We ran HSE06 on tetragonal Nb2MnSi2 (P4/mbm, #127) (remark: not the ground state) and found that its near-Fermi-level density of states (DOS, window half-width ≈ 0.4 eV) is 0.311 states/eV per atom, its spin polarization near the Fermi level is 52.53 % and its max. atomic spin moment ms is 3.923 μB. We ran r²SCAN on a Sb-on-W substitution (site 2 of 4) in rhombohedral WSiC2 (R3m, #160) (dopant: Sb, 6.25%) and found that its near-Fermi-level density of states (DOS, window half-width ≈ 0.4 eV) is 0.318 states/eV per atom.